First-principles data

Formula	System	Functional	Remark	EB(O 1s) (adsorbate-free surface E_vac = 0, calibrated to one experimental line) [eV]	O 1s core-level shift with respect to the substrate line [eV]
a-SiO2 (4.1 OH/nm²)	surface O atom (bonded to Si, and to Si of the adsorbate; 0.4 Å below the adsorbate-free surface's top heavy atom) beside the adsorbed product of the step O-H* + Si(nPr)Cl3 → O-Si(nPr)Cl2* + HCl, coverage 0.69 per nm²	PBEsol ΔSCF on r²SCAN+rVV10 geometries	its lab check passed, but had no case like this; one small patch, and a learned potential made the glass; the surface is metastable, as it has a lower form; the product may have lower forms	538.18	0.02